[r2SCAN] Ca1 Ge1 Mg3 N4 (Cm, #8): heat of formation = -0.9 eV/atom